When amorphous Ge–As–Se (31 at.% Ge, 14 at.% As and 55 at.% Se) is calculated with DFT (r2SCAN) (remark: a learned potential made the glass), the static dielectric constant is 11.1. When amorphous aluminum yttrium oxide (Y/(Al+Y) = 0.4) is calculated with DFT (r2SCAN) (remark: a learned potential made the glass), the static dielectric constant is 13.3. We ran DFT (r2SCAN) on amorphous TaHfZrOx (Ta:Hf:Zr = 78:13:9) (remark: a learned potential made the glass) and found that its static dielectric constant is 20.1. When amorphous La-Si-O-N (cation ratio La:Si = 88:12, N/(N+O) = 0.22) is calculated with DFT (r2SCAN) (remark: a learned potential made the glass), the static dielectric constant is 26.6. When amorphous La0.69Zr0.31Ox is calculated with DFT (r2SCAN) (remark: a learned potential made the glass), the static dielectric constant is 24.3. We ran DFT (r2SCAN) on amorphous Hf0.69Sr0.31Ox (remark: a learned potential made the glass) and found that its static dielectric constant is 15.9. When amorphous Ga–Ge–Te (22 at.% Ga, 5 at.% Ge and 73 at.% Te) is calculated with DFT (r2SCAN) (remark: a learned potential made the glass), the static dielectric constant is 25.1. When amorphous Hf0.56Si0.29Sc0.15Ox is calculated with DFT (r2SCAN) (remark: a learned potential made the glass), the static dielectric constant is 13.2.